First-principles data

According to WC, TiHf4AlC2 [P-6m2] has a calculated VBM–CBM gap of 0.00 eV. According to optPBE-vdW, MgAu2Se4 [I4_1/a] has a V/N of 23.1 Å^3/atom. At the PBEsol level, YCr2Ga2C [P4/mmm] shows a lowest optical phonon frequency at Γ (imaginary shown as negative) of 144.4 cm^-1. At the HSE06 level, Ge3SiO8 [P2/m] shows a calculated VBM–CBM gap of 4.36 eV. At the rVV10 level, Zr2SSeTe2 [P3m1] (at 1.5 GPa) (remark: without LO-TO splitting) shows an ω_max(Γ) of 280 cm^-1. According to r2SCAN, Sc2CoIn [P4/mmm] has a magnetization M of 0.24 μ_B/atom. According to PET-OMat-S (machine-learned potential), Ta3NbCr8 [P-4m2] has a V/N of 13.9 Å^3/atom. At the r2SCAN level, MgTa2Zr [P4mm] shows a D_calc of 9.963 g/cm^3, an avg. NN distance rNN of 2.857 angstrom, a cell length a of 2.857 angstrom, a unit cell dimension c of 9.752 angstrom and a mean distance d_avg of the 12 nearest atoms from the Ta site of 3.016 angstrom.